Calculated properties

Crystal	Symmetry	Case	Functional	Result
Fr2NaInF6	Fm-3m	(110) surface, 12.7 Å film	HISS	ionization potential (IP) 9.67 eV
Ba2Au3Zn4Ge	P-4m2	neutral Au-on-Zn antisite (site 1 of 3), 30-atom cell	HSE06 hybrid DFT	N(E) within ~0.4 eV of E_F 0.360 states/eV per atom